Computed values

The (100) surface of SrRhZn in P4/nmm (9.0 Å film) was studied in r2SCAN, where its work function φ equals 3.04 eV.
Within HSE06, a thin (110)-oriented layer of Mn-Ni-Al compound MnNi2Al3 (about 8 Å thick, with In for the outermost Al) is found to have a work function φ of 4.27 eV.
A (1 0 0) slab of LaPt2Ge (lanthanum platinum germanide) in Pnma (11.4 Å film) was studied in r2SCAN+SOC, where its work function φ equals 4.64 eV.
Within PBEsol, a (1 0 1) slab of La-Y-Sc compound LaY2Sc2 in P4/mbm (11.5 Å film) is found to have a work function φ of 3.07 eV.
Within r2SCAN, a (1 1 0) slab of Nb-W-Mo compound NbW4Mo in Amm2 (7.8 Å film) is found to have a work function φ of 4.22 eV.
Within PBEsol, the (001) surface of Mo3Al2C in P4132 (6.8 Å film) is found to have a work function φ of 4.36 eV.
Within HSE06, a (1 1 0) slab of HfTiNbSi6 (hafnium titanium niobium silicide) in Imm2 (9.1 Å film) is found to have a work function φ of 3.87 eV.
Within HSE06, a (10-10) slab of Co-Ni-Cu compound Co2Ni2Cu in P-3m1 (6.4 Å film) (remark: doubtful) is found to have a work function φ of 3.93 eV.
A (0001) slab of Sc-Co-Cu compound Sc4Co2Cu in R-3m (14.1 Å film) was studied in r2SCAN+rVV10, where its work function φ equals 2.89 eV.
Within rSCAN, a (1 1 0) slab of GaAlGe (gallium aluminum germanide) in F-43m (11.0 Å film) is found to have a work function φ of 4.53 eV.
A thin (001)-oriented layer of BaNiGe (barium nickel germanide) (about 8 Å thick (on the ordered crystal's own axes), with Si for the outermost Ge) was studied in WC, where its work function φ equals 3.55 eV.
Within PBEsol, a (10-10) slab of CaCuAs (calcium copper arsenide) in P-62m (5.8 Å film) is found to have a work function φ of 2.82 eV.
Within r2SCAN, a (1 0 0) slab of Ba-Sr-Mg compound Ba2Sr8Mg in C2/m (8.3 Å film) is found to have a work function φ of 2.42 eV.
Y4AsTe3(1 0 0) in I4/mmm (12.0 Å film) was studied in HSE06, where its work function φ equals 2.99 eV.
A (1 1 0) slab of Ti-Ta-W-Ru compound TiTaWRu in P4mm (13.3 Å film) was studied in r2SCAN+rVV10, where its work function φ equals 4.69 eV.
The (10-10) surface of TaWCo4 in P-3m1 (4.0 Å film) was studied in PBEsol+SOC, where its work function φ equals 4.36 eV.
Within BLYP, a thin (001)-oriented layer of caesium borohydride (CsBH4) (about 14 Å thick (on the ordered crystal's own axes), with Br for the outermost H) is found to have a work function φ of 1.54 eV.
The (11-20) surface of Co3Al in P-6m2 (5.1 Å film) was studied in PBEsol, where its work function φ equals 4.36 eV.
Within r2SCAN+D3(BJ), a (1 1 0) slab of Ag-Cu compound AgCu7 in P4/mmm (5.5 Å film) is found to have a work function φ of 4.52 eV.
Within PBEsol, a thin (110)-oriented layer of Zr3Se (zirconium selenide) (about 8 Å thick, with Ti for the outermost Zr) is found to have a work function φ of 3.55 eV.
A (1 1 1) slab of Ba-Bi compound BaBi3 in Pm-3m (8.8 Å film) was studied in r2SCAN, where its work function φ equals 3.39 eV.
Within PBEsol, a (1 1 0) slab of W-Ir compound WIr in P4/mmm (7.8 Å film) is found to have a work function φ of 4.94 eV.
Within HSE06, a freestanding sheet of Ni2Al2Se5 (nickel aluminum selenide) in P-3m1 (2 layers) (remark: not the ground state; doubtful) is found to have a work function φ of 3.89 eV.
A (1 1 0) slab of Mn-Rh-Pt-Al compound MnRhPtAl in F-43m (8.6 Å film) was studied in PBEsol, where its work function φ equals 4.89 eV.